DFT results

Q: What does r²SCAN+rVV10 give for a top Co atom (originally bonded to 5 F) carrying 1 acac (the surface has 1 F fewer) on CoF2(110) (1.25 nm² cell)?
A: The Bader charge of the Co atom is 1.53 e, the total net charge on the ligands (Bader) is -0.67 e, the outward relaxation of the Co atom is 0.11 Å, the shortest Co–surface bond length is 2.01 Å and the number of unbroken bonds between the Co atom and the surface is 5.